Simulation summary

At the r2SCAN+rVV10 level, DyInI3Cl in P21/c shows a density ρ of 4.96 g/cc and a formation energy with respect to competing phases of 38 meV/atom.
At the r2SCAN+U level, HgNiMn2O6 in C2/m shows a density ρ of 5.97 g/cc and a formation energy with respect to competing phases of 24 meV/atom.
At the r2SCAN level, YHfN2 in Pmmn shows a density ρ of 9.50 g/cc, a formation energy with respect to competing phases of 34 meV/atom, a cohesive energy per atom of 6.96 eV atom⁻¹ and an electronic DOS g(EF) of 0.21 per eV per atom.
According to r2SCAN+U, Ti4SnV2O15 in C2/c has a density ρ of 4.61 g/cc and a formation energy with respect to competing phases of 38 meV/atom.
At the PBEsol level, TaW3 in P4/mmm shows a density ρ of 18.90 g/cc, a formation energy with respect to competing phases of 4 meV/atom and an electronic DOS g(EF) of 0.39 per eV per atom.
At the r2SCAN level, Nb9Ge2Sb in P-3c1 shows a density ρ of 8.71 g/cc, a formation energy with respect to competing phases of 34 meV/atom, a cohesive energy per atom of 6.03 eV atom⁻¹ and an electronic DOS g(EF) of 0.97 per eV per atom.
At the PBEsol level, Na2Zn11Al6 in R-3m shows a density ρ of 4.98 g/cc and an electronic DOS g(EF) of 0.27 per eV per atom.
According to r2SCAN, Nb6C5N in C2/m has a density ρ of 7.81 g/cc, a formation energy with respect to competing phases of 22 meV/atom, a cohesive energy per atom of 7.52 eV atom⁻¹ and an electronic DOS g(EF) of 0.36 per eV per atom.
At the r2SCAN level, Ac3Cu3Bi4 in I-43d shows a density ρ of 10.26 g/cc, a formation energy with respect to competing phases of 46 meV/atom and a cohesive energy per atom of 3.87 eV atom⁻¹.
According to r2SCAN+rVV10, MgIn4P4Te in R3m has a density ρ of 4.55 g/cc, a formation energy with respect to competing phases of 39 meV/atom and a cohesive energy per atom of 3.36 eV atom⁻¹.
According to r2SCAN, ZnSnTeO6 in P42nm has a density ρ of 6.60 g/cc, a formation energy with respect to competing phases of -22 meV/atom and a cohesive energy per atom of 4.14 eV atom⁻¹.
At the r2SCAN level, Ni2Te in P63/mmc shows a density ρ of 8.74 g/cc, a formation energy with respect to competing phases of 220 meV/atom, a cohesive energy per atom of 3.77 eV atom⁻¹ and an electronic DOS g(EF) of 0.79 per eV per atom.
According to r2SCAN+rVV10, Rb2Li2HgCdS4 in P-4m2 has a density ρ of 4.37 g/cc, a formation energy with respect to competing phases of 0 meV/atom and a cohesive energy per atom of 3.06 eV atom⁻¹.
In the lab, NiS (millerite, R3m) shows a cohesive energy of 4.12 eV per atom. In the lab, NiS (rhombohedral, R3m) shows a density of 5.5 g/cm³. At the r2SCAN level, NiS in P213 shows a density ρ of 4.95 g/cc, a formation energy with respect to competing phases of 81 meV/atom, a cohesive energy per atom of 4.21 eV atom⁻¹ and an electronic DOS g(EF) of 0.70 per eV per atom.
According to r2SCAN, defect chalcopyrite CoGa2S4 has a density ρ of 3.75 g/cc, a formation energy with respect to competing phases of -17 meV/atom and a cohesive energy per atom of 3.92 eV atom⁻¹.
According to r2SCAN+rVV10, Ba4Bi3F4 in I4/mmm has a density ρ of 6.52 g/cc, a formation energy with respect to competing phases of 61 meV/atom, a cohesive energy per atom of 4.50 eV atom⁻¹ and an electronic DOS g(EF) of 0.26 per eV per atom.
In experiments on CaWO4 (scheelite, I41/a), the density is 6.1 g/cm³ (synthetic). At the r2SCAN level, CaWO4 in P2/c shows a density ρ of 6.27 g/cc and a cohesive energy per atom of 6.41 eV atom⁻¹.
According to r2SCAN+rVV10, BiScTe in P4/nmm has a density ρ of 7.47 g/cc, a formation energy with respect to competing phases of 99 meV/atom, a cohesive energy per atom of 3.98 eV atom⁻¹ and an electronic DOS g(EF) of 0.52 per eV per atom.
At the r2SCAN+rVV10 level, (SF3)(BF4) in P23 (NSP calculation) shows a density ρ of 2.23 g/cc and a cohesive energy per atom of 4.10 eV atom⁻¹.
At the r2SCAN level, SrPo3 in C2/m shows a density ρ of 7.00 g/cc, a formation energy with respect to competing phases of 120 meV/atom and an electronic DOS g(EF) of 0.09 per eV per atom.
At the r2SCAN level, MgHf3C2N2 in R-3m shows a density ρ of 10.68 g/cc, a formation energy with respect to competing phases of 41 meV/atom, a cohesive energy per atom of 7.04 eV atom⁻¹ and an electronic DOS g(EF) of 0.09 per eV per atom.
At the r2SCAN level, GeMoO4 in C2/m shows a density ρ of 6.34 g/cc, a formation energy with respect to competing phases of 26 meV/atom and a cohesive energy per atom of 5.42 eV atom⁻¹.
At the r2SCAN level, Ga3AlP4 in P-43m shows a density ρ of 3.67 g/cc, a formation energy with respect to competing phases of 3 meV/atom and a cohesive energy per atom of 3.78 eV atom⁻¹.
According to r2SCAN, Cs3TaNb2O6F6 in Pc has a density ρ of 5.31 g/cc, a formation energy with respect to competing phases of 11 meV/atom and a cohesive energy per atom of 5.67 eV atom⁻¹.